Task: estimate the SevenNet-l3i5 (machine-learned potential) result for a neutral In antisite on the Sb site (site 6 of 6) in Al4 Ga1 In1 Sb6 [Pm] (48-atom cell, μi = μi(pure element)).
Answer: formation energy 0.77 eV

Q: What does DFT-r2SCAN give for a neutral Cd antisite on the Hg site in ordered Cd₀.₅Hg₀.₅S [I4̄2d] (32-atom cell, μi = μi(pure element))?
A: The formation energy is -1.20 eV.

Task: estimate the MACE-MPA-0 (machine-learned potential) result for a neutral Ti antisite on the Pd site in Al1 Pd1 Ti1 Zn1 [F4̄3m] (32-atom cell, μi = μi(pure element)).
Answer: formation energy 1.51 eV

Q: What does SevenNet-l3i5 (machine-learned potential) give for a neutral native Si interstitial in As2 Nb1 Si2 Zr1 [P4mm] (24-atom cell, μi = μi(pure element))?
A: The formation energy is 2.24 eV.

Q: What does r²SCAN+rVV10 give for the neutral Ti vacancy (site 2 of 2) in Mo2 Nb1 S10 Ti2 [Cm] (30-atom cell, μi = μi(pure element)) (remark: doubtful: it includes the strain energy of another functional's geometry)?
A: The formation energy is 6.02 eV.

Q: What does DFT-PBEsol give for a neutral Al vacancy (7-fold site) in CaY2Cu2Al7 [C2/m] (36-atom cell, from the pure elements)?
A: The formation energy is 2.15 eV.

Q: What does PET-OMat-S (machine-learned potential) give for a neutral Mg antisite on the Zn site in Mg1 S1 Se1 Zn1 [P6₃mc] (32-atom cell, μi = μi(pure element))?
A: The formation energy is -1.05 eV.

Q: What does r²SCAN+SOC give for a neutral Zn vacancy in CdZn4Te5 [I-4] (30-atom cell, from the pure elements) (remark: doubtful: it includes the strain energy of another functional's geometry)?
A: The formation energy is 2.44 eV.

Q: What does DFT-r2SCAN give for the neutral Ga vacancy (site 2 of 2) in Al1 Cr1 Ga2 O6 [R3] (40-atom cell, μi = μi(pure element)) (remark: doubtful)?
A: The formation energy is 6.10 eV.

Q: What does PET-OMAD-S (machine-learned potential) give for the neutral Ir vacancy in Ag1 Ba2 Ir1 N1 [P4/mmm] (30-atom cell, μi = μi(pure element))?
A: The formation energy is 2.20 eV.

Task: estimate the r²SCAN+rVV10 result for the neutral N interstitial in Al5 Co1 Ni1 Ru3 [P4mm] (40-atom cell, μi = μi(pure element)).
Answer: formation energy 0.89 eV

Q: What does DFT-HSE06 give for the neutral Rh vacancy (next to 10 Rh and 2 Ru) in Rh7 Ru5 [P2/m] (24-atom supercell, Ru-rich conditions) (remark: doubtful: it includes the strain energy of another functional's geometry)?
A: The formation energy is 2.55 eV.

Task: estimate the DFT (LDA) result for a neutral P interstitial in In3N2P [Cc] (36-atom cell, from the pure elements) (remark: doubtful: it includes the strain energy of another functional's geometry).
Answer: formation energy 2.24 eV

Task: estimate the DFT-HSE06 result for the neutral Ge vacancy (10-fold site) in Ge4 La1 Ni6 [P6̄m2] (33-atom cell, μi = μi(pure element)) (remark: doubtful: it includes the strain energy of another functional's geometry).
Answer: formation energy 2.06 eV

Q: What does rev-vdW-DF2 give for the neutral Ge vacancy (6-fold site) in Ge4 Ni2 Pd1 [R3̄m] (28-atom cell, μi = μi(pure element)) (remark: doubtful: it includes the strain energy of another functional's geometry)?
A: The formation energy is 1.80 eV.

Q: What does DFT-r2SCAN give for the neutral Cd vacancy (site 3 of 4) in Cd4 S3 Te3 Zn2 [P1] (24-atom cell, μi = μi(pure element))?
A: The formation energy is 3.11 eV.

Q: What does r²SCAN+SOC give for a neutral Rh vacancy in YRhAu2 [P4/mmm] (32-atom cell, from the pure elements)?
A: The formation energy is 1.42 eV.

Q: What does DFT-r2SCAN give for the neutral O vacancy in Ac1 Co1 O6 Os1 [P312] (27-atom cell, μi = μi(pure element)) (remark: doubtful)?
A: The formation energy is 3.35 eV.

Task: estimate the DFT-PBEsol result for the neutral As vacancy (site 3 of 4) in Al1 As2 Ga2 P1 [C2] (48-atom cell, μi = μi(pure element)).
Answer: formation energy 3.34 eV

Q: What does DFT-r2SCAN give for the neutral Cu vacancy (site 2 of 5) in Cu10 In1 La1 [Pmmm] (24-atom cell, μi = μi(pure element))?
A: The formation energy is 1.30 eV.

Q: What does DFT (LDA) give for a neutral Cu vacancy (next to 3 Al and 9 Cu) in Ag3Cu2Al3 [P3m1] (32-atom cell, from the pure elements) (remark: doubtful: it includes the strain energy of another functional's geometry)?
A: The formation energy is 1.16 eV.

Q: What does PET-OMat-S (machine-learned potential) give for a neutral Rh antisite on the Ga site in Ga3 Pd1 Rh2 Sc3 [P31m] (27-atom cell, μi = μi(pure element))?
A: The formation energy is 0.67 eV.

Q: What does r²SCAN+SOC give for the neutral Al vacancy in Al1 O4 Pt1 [I4₁md] (24-atom cell, μi = μi(pure element)) (remark: doubtful: it includes the strain energy of another functional's geometry)?
A: The formation energy is 12.70 eV.

Q: What does DFT-PBEsol give for a neutral As antisite on the Al site (site 2 of 3) in Al6 As5 P1 [P4̄m2] (48-atom cell, μi = μi(pure element))?
A: The formation energy is 2.23 eV.